{"formula": "hydroxylated (101) face of α-cristobalite SiO2 with 4.9 OH nm⁻² present as single silanols", "case": "band of the bend of CH bonded to two C and Hf (the 2nd highest in wavenumber of 6 such; one mode per cell) at the reacting site after the step O-Hf(C5H5)(NMe2)2* → O-HfH(C5H5)(NMe2)* + MeN=CH2 (earlier: HfCp(NMe2)3 binds at O-H and loses NMe2 as HNMe2), slab model with a cell area of 1.6 nm²", "xc": "rev-vdW-DF2", "remark": "not checked against measurements; the product may have lower forms", "IR intensity per cell from the dynamic dipole normal to the surface [km/mol]": 0.2}
{"formula": "wurtzite AlN doped with Mg on 18.8% of cation sites and charge-compensated by vacancies on 6.25% of the N sites", "case": "fully relaxed, single Al39Mg9N45 SQS", "xc": "r2SCAN+rVV10", "cell volume per cation [Å³]": 21.83, "c/a lattice parameter ratio": 1.573, "internal parameter u averaged over the cell": 0.3933}
{"formula": "Mg and Ta co-doped wurtzite AlN (25% and 12.5% of cation sites, respectively)", "case": "film orientation (0001), -2% biaxial strain, Al30Mg12Ta6N48 simulation cell, one quasi-random structure", "xc": "r2SCAN+rVV10", "average Z*_Born(N) for directions perpendicular to c [e]": -2.57, "mean Z*_33 of N (3 ∥ c) [e]": -2.74}
{"formula": "CoSi2", "sg": "Fm-3m", "case": "free-standing 0.71 nm thick (100) film, 5 atomic layers, both faces Si-terminated, with 7.1 N atoms/nm² adsorbed in an ordered layer on the top face", "xc": "PBEsol on rescaled r2SCAN geometries", "density of states at the Fermi energy per conductor atom [states/(eV atom)]": 0.374}
{"formula": "single Hf atom on freestanding pristine hexagonal bilayer SiO2", "xc": "HSE06+rVV10 on r2SCAN+rVV10 geometries", "remark": "the same calculation in r2SCAN+rVV10 missed its lab check; a lower state that displaces an atom of the sheet isn't counted", "−ΔE_ads at the most stable site, relative to the free atom [eV]": 1.76}
{"formula": "bare W(110) versus amorphous Si3N4 with 4.3 NH2 and 4.3 NH per nm²", "case": "initial uptake of tetrakis(dimethylamido)hafnium after the inhibitor thiophene (100 Pa; a full layer wherever it stays), at 10 Pa precursor", "xc": "transition-state theory on r2SCAN+rVV10 (no better than guessing on published processes)", "remark": "this method missed its lab check on sticking probabilities; first steps on ideal surfaces, not a film's selectivity; one patch of a glass that a learned potential made; the slab has a lower form; this approach missed its lab check on selectivity; uptake on W(110) is rough", "log10 of the relative uptake rate on W(110) versus Si3N4 at 150 °C": -9.0, "log10 of the relative uptake rate on W(110) versus Si3N4 at 250 °C": -7.7, "log10 of the relative uptake rate on W(110) versus Si3N4 at 350 °C": -6.5}
{"formula": "gallium-doped TiO2 in the rutile phase (3 Ga replacing Ti, 1 Ga interstitial, 12-f.u. cell)", "case": "stress-free P1 structure, lowest-energy arrangement identified", "xc": "DFT-PBEsol", "remark": "not checked against measurements; the rutile cell can't hold a distortion that may lower it", "calculated E_gap [eV]": 2.15}
{"formula": "bare Au(111)", "case": "ordered monolayer of the thiol C6HF5S (R-SH → RS* + ½ H2, R = pentafluorophenyl), 3.43 molecules per nm², 2 per cell", "xc": "rev-vdW-DF2", "remark": "without the metal adatoms that real thiolates bind; without the herringbone reconstruction", "average number of bonds anchoring the adsorbate to the surface [per molecule]": 2, "mean bond length between adsorbate S and surface Au [Å]": 2.50}